Simulation summary

When platinum at the aluminum position (PtAl) in wurtzite AlN (charge state 0, 3 unpaired spins, defect concentration 1e20 cm⁻³) is calculated with r²SCAN + T-matrix and Boltzmann transport (remark: this method missed its lab check; leaves out scattering by the defect's spin or reorientation), the lattice thermal conductivity at 300 K (perpendicular to c) is 119 W/(m K) and the lattice thermal conductivity at 300 K (along c) is 128 W/(m K).
When ion-pair production in the gas phase (e + IrBr(CO)$_{2}$ → Ir(CO)$_{2}$⁺ + Br⁻ + e) is calculated with PBE0-D3(BJ)//ωB97X-D3(BJ) (remark: not checked against measurements; a ground state's spin is unsure), the thermochemical threshold energy at 0 K is 8.68 eV.
When the tin-vacancy pair (SnHf–VO) in monoclinic HfO$_{2}$ in #14 (O site in a shell of 3 Hf, mean radius 2.08 Å, charge states +1 and 0 with net moments of 1 μB and 0 μB respectively) is calculated with r2SCAN (remark: one charge is never the lowest (negative U); the host also self-traps holes; such energies were too low in their lab check), the vertical emission energy if radiative (hole capture at charge 0) is 0.72 eV and the vertical photoionization energy (hole release from charge +1) is 3.27 eV.
We ran HSE06 ΔSCF on r²SCAN geometries on the hydrogen-hydrogen pair (H$_{i}$–H$_{i}$) in cuprite (Cu$_{2}$O) (charge 0, atom: O with 1 H at 0.98 Å and 2 Cu at 1.81 to 1.90 Å, 1.0 Å from the defect) (remark: such values missed their lab check) and found that its core-level O 1s binding-energy shift (relative to the perfect crystal) is 0.45 eV.
When the reaction SnCl2(g) → SnCl2* (addition to dangling bonds; the Sn atom bridges the two sites) at two bonded surface atoms (bare Si and bare Si) on otherwise hydrogen-terminated Si(110) surface (surface cell area 1.25 nm²) is calculated with HSE06-D3(BJ)//r²SCAN+rVV10 with a ωB97M-V cluster correction (remark: not checked against measurements), the reaction energy (from the separated reactants to the product) is -1.10 eV.
When the aqueous oxidation of the Si-Si bond of SiH2(OH)-SiH2PH2 (a cluster model of phosphorus-doped silicon) by H2O2 (stepwise oxidation mechanism, 3 additional explicit waters, etchant concentration 1 mol/L) is calculated with DLPNO-CCSD(T)/CBS//B3LYP-D4 plus ωB97M-V/SMD solvation (remark: this method missed its lab check), the Gibbs energy of the reactant complex relative to the separated reactants (25 °C) is 30.0 kJ/mol, the Gibbs energy of the first intermediate relative to the separated reactants (adduct, 25 °C) is 90.1 kJ/mol, the Gibbs energy of the second transition state relative to the separated reactants (2 H transfers, 25 °C) is 95.8 kJ/mol, the Gibbs energy of the second intermediate relative to the separated reactants (adduct, 25 °C) is 48.5 kJ/mol, the Gibbs energy of the third transition state relative to the separated reactants (Si-O forms, Si-Si breaks, O-O breaks and 3 H transfers, 25 °C) is 88.6 kJ/mol and the Gibbs energy of the product complex relative to the separated reactants (25 °C) is -523.0 kJ/mol.
We ran HSE06 (partly with r²SCAN force constants) + T-matrix and Boltzmann transport on Y on C's site in 3C-SiC in F-43m (charge +3, Y relaxed off the site, no free-carrier scattering, 1e20 defects/cm³) (remark: the same calculation in r2SCAN missed its lab check on dopants that give free carriers; the defect's scattering is probably a little low; may not be converged in the phonon mesh; from a small supercell, whose images affect the defect strongly) and found that its lattice thermal conductivity at 300 K (with only the defect's force-constant change) is 186 W/(m K).
When the gas-phase dissociation HfCl2(NMe2)⁻ → HfCl(NMe2)⁻ + Cl is calculated with ωB97M-V//ωB97X-D3(BJ) (remark: not checked against measurements), the dissociation energy at 0 K is 5.46 eV.
When the gas-phase reaction Al(N(CH3)2)2Br → Al(N(CH3)2)2 + Br is calculated with a collision-limit estimate on r²SCAN-D4//PBE0-D3(BJ) with Lindemann falloff (remark: not checked against measurements), the log10 of an upper bound on the rate constant in s⁻¹ (300 °C, in 100 Pa of N2) is -22.2.
We ran optB88-vdW//rev-vdW-DF2 on the dissociation of SiBrCl$_{3}$* into SiBrCl$_{2}$* and Cl* on the Si-terminated TiSi(210) surface (lattice parameters b < c < a) (remark: the same calculation in rev-vdW-DF2 missed its lab check) and found that its activation barrier from the adsorbed reactant is 0.40 eV and its energy of the transition state relative to the gas-phase reactant is -0.37 eV.
When Ni6 cluster on Cu(111) (unreacted with the surface) is calculated with r²SCAN+rVV10 (remark: this method missed its lab check), the energy of the heaped or upright form less the flat-lying form is 0.26 eV.
We ran r²SCAN-D4//ωB97X-D3(BJ) on the gas-phase dissociative ionization e⁻ + SnCl2(NMe2) → SnCl(NMe2)⁺ + Cl + 2 e⁻ (remark: not checked against measurements; a structure keeps a stray imaginary mode) and found that its thermochemical threshold energy at 0 K is 10.17 eV.
When an m-Hf$_{0.5}$Zr$_{0.5}$O$_{2}$ (010) slab in vacuum (P21/c, 6 cation layers) (Hf/Zr alternating plane by plane, after adsorption of 1 NH$_{3}$ per side per 27 Å² cell) is calculated with r²SCAN+rVV10 (remark: not checked against measurements; sensitive to the arrangement of H), the mean cation Bader charge in cation layer 1 (counted from the face with the higher vacuum level) is 2.62 e, the mean cation Bader charge in cation layer 2 (counted from the face with the higher vacuum level) is 2.66 e, the mean cation Bader charge in cation layer 3 (counted from the face with the higher vacuum level) is 2.66 e, the mean cation Bader charge in cation layer 4 (counted from the face with the higher vacuum level) is 2.66 e, the mean cation Bader charge in cation layer 5 (counted from the face with the higher vacuum level) is 2.66 e and the mean cation Bader charge in cation layer 6 (counted from the face with the higher vacuum level) is 2.61 e.
When Si$_{2}$H$_{6}$* dissociation to SiH$_{3}$SiH$_{2}$* and H* on C54-phase TiSi$_{2}$(131) with mixed Si/Ti termination (indexed with a < b < c) is calculated with harmonic transition-state theory on rev-vdW-DF2 (remark: this method missed its lab check on barriers; an adsorbate has partly split), the log10 of the backward rate constant in s⁻¹ (300 °C, per site at unit coverages) is 7.9.
When [Co(C$_{6}$H$_{5}$O$_{7}$)(OH)(H$_{2}$O)$_{2}$]²⁻(aq) (distorted octahedral, quartet, ligand bound by 1 alcohol OH and 2 carboxyl O, protonated at coordinated alcohol O; ligand, in any protonation state: citrate) is calculated with ωB97M-V/SMD//B3LYP-D4 with no outer waters, the HOMO energy is -8.978 eV, the LUMO energy (may be a diffuse state) is 0.766 eV, the continuum solvation energy is -833.9 kJ/mol and the dipole moment (about the center of mass) is 16.84 D.
When phosphorus at the silicon position (PSi) in alpha-quartz SiO$_{2}$ (charge 0, spin 1/2, about C2 symmetry, nucleus: O with 1 P at 1.59 Å and 1 Si at 1.63 Å, 1.59 Å from the atom with the most spin, mean of 2 alike) is calculated with r²SCAN on HSE06 geometries (remark: this charge is never the stable one; in a test radical the isotropic part was over 25% off the all-electron value), the isotropic ¹⁷O hyperfine coupling a is -23.2 MHz and the axial ¹⁷O hyperfine coupling b (A∥ = a + 2b) is -4.21 MHz.
We ran optB88-vdW//rev-vdW-DF2 on MeCpH adsorbed on Pt(111) (MeCpH: 1-methylcyclopentadiene) (remark: the same calculation in rev-vdW-DF2 missed its lab check) and found that its adsorption energy (negative if bound) is -2.32 eV and its formation energy (against CH4(g) and H2(g)) is 4.13 eV.
When HfO$_{2}$ with the monoclinic P21/c structure, Sb acceptors on 18.8% of the cation sublattice, O-site vacancies (4.69%) providing charge compensation (fully relaxed, single Hf$_{26}$Sb$_{6}$O$_{61}$ SQS) is calculated with HSE06, the mean static permittivity (at fixed strain) is 20.2, the lowest principal static permittivity (at fixed strain) is 17.2, the middle principal static permittivity (at fixed strain) is 20.1 and the highest principal static permittivity (at fixed strain) is 23.4.
When rutile TiO$_{2}$ with 2 Ga_Ti and 1 V_O per 16-f.u. cell (most stable configuration found, cell and ions fully relaxed, Cm symmetry) is calculated with PBEsol (remark: not checked against measurements), the lowest zone-center optical phonon (47-atom cell, no LO-TO splitting) is 58 cm-1 and the highest zone-center optical phonon (47-atom cell, no LO-TO splitting) is 852 cm-1.
We ran r²SCAN+rVV10 on Fe on Se's site in free-standing monolayer 2H-WSe2 and found that its most stable charge with Fermi level in mid gap is 0.00 e.
When the gas-phase dissociation SiMeI⁺ → SiMe⁺ + I is calculated with ωB97M-V//ωB97X-D3(BJ) (remark: not checked against measurements), the dissociation energy at 0 K is 1.55 eV.
We ran HSE06 (relaxed in HSE06) on an interstitial O2 molecule in amorphous In-Ga-Zn oxide (In:Ga:Zn = 1:2:1) (at a site beside a void where it rests at charge 0 as a triplet O2 molecule, with O bonded to no metal, and O bonded to no metal) (remark: a learned potential made the glass; not checked against measurements, and a related check on crystals missed; one site in one model) and found that its effective correlation energy U is 0.47 eV.
When the gas-phase ion-pair formation e⁻ + NHiPr → iPr⁺ + NH⁻ + e⁻ (parent molecule: isopropylaminyl radical) is calculated with r²SCAN-D4//ωB97X-D3(BJ) (remark: not checked against measurements), the thermochemical threshold energy at 0 K is 10.28 eV.
We ran r2SCAN on Si$_{3}$N$_{4}$ in #176 (β-Si$_{3}$N$_{4}$-type phase, tensile loading in the [0001] direction, all other stresses zero) and found that its Young's modulus (at small strain) is 534 GPa.